{"formula": "terbium cobalt silicide (TbCoSi₂)", "sg": "Cmcm, No. 63", "xc": "DFT (PBE)", "density [g/cm³]": 6.94, "energy above competing phases [meV/atom]": -5, "states at Fermi level [per eV per atom]": 0.50}
{"formula": "barium lanthanum palladium oxide (BaLa₂PdO₅)", "sg": "P4/mbm, No. 127", "xc": "r2SCAN+rVV10", "volume [Å³/atom]": 15.4}
{"formula": "B₂C₂Mg", "sg": "Pmma, No. 51", "xc": "r2SCAN meta-GGA", "density [g/cm³]": 2.48, "cohesive energy [eV/atom]": 6.04}
{"formula": "Ca2Pd2Al", "sg": "C2/c", "xc": "r2SCAN meta-GGA", "net moment [μB/atom]": 0.00}
{"formula": "sodium molybdenum fluoride (NaMoF₄)", "sg": "C2/c, No. 15", "xc": "r2SCAN meta-GGA", "energy of formation [eV/atom]": -2.74}
{"formula": "palladium cadmium arsenide (Pd₇Cd₄As₆)", "sg": "Im3̄m, No. 229", "xc": "r2SCAN meta-GGA", "energy of formation [eV/atom]": -0.31}
{"formula": "NaCuS", "sg": "P63/mmc", "xc": "r2SCAN meta-GGA", "net moment [μB/atom]": 0.00}
{"formula": "BaCsO₆ReSr", "sg": "Pc, No. 7", "xc": "r2SCAN meta-GGA", "density [g/cm³]": 6.54, "cohesive energy [eV/atom]": 5.38}